Computed values

aqueous [Mg(C₂H₃O₂)(OH)(H₂O)₄] complex, octahedral, singlet, ligand bound by 1 carboxyl O; ligand, in any protonation state: acetate
functional: ωB97M-V/SMD//B3LYP-D4 with no outer waters
ligand carboxyl O–Mg Wiberg bond order: 0.10
Wiberg index W_Mg–OH: 0.15
WBI(Mg–OH₂): 0.08